{"formula": "HfZrLiAg", "sg": "#99", "xc": "DFT (r2SCAN)", "remark": "doubtful", "mean Fermi velocity [10⁵ m/s]": 4.558}
{"formula": "AgMgSn", "sg": "I4mm", "case": "on the lattice of AgInSn", "xc": "WC", "remark": "doubtful", "mean Fermi velocity [10⁵ m/s]": 9.769}
{"formula": "Zr2TiAu", "sg": "#123", "case": "(100) plane strained biaxially by +1.6%", "xc": "hybrid DFT (HSE06)", "remark": "doubtful", "mean Fermi velocity [10⁵ m/s]": 2.984}
{"formula": "Ta2MoGa", "sg": "#123", "xc": "DFT (LDA)", "remark": "doubtful", "mean Fermi velocity [10⁵ m/s]": 3.891}